Calculated properties

When Al on Si's site next to interstitial H in alpha-quartz SiO2 [P3221] (charge -1, spin 1/2, about C1 symmetry, nucleus: O with 2 Si at 1.60 to 1.61 Å, 2.34 Å from the atom with the most spin) is calculated with HSE06 hybrid DFT (remark: this charge is never the stable one), the smallest-magnitude principal value of the ¹⁷O hyperfine tensor is -26.2 MHz, the principal component of A(¹⁷O) with the second-largest magnitude is -26.3 MHz, the largest-magnitude principal value of the ¹⁷O hyperfine tensor is -38.6 MHz and the core spin-polarisation contribution to A_iso(¹⁷O) is 2.54 MHz.